- ZnCaP [C2/m, #12]: WC mean electron effective mass 0.43 m_e
- Co2In3 [P-3m1], (0001) surface, 10.5 Å film: r²SCAN surface energy 1.13 J/m2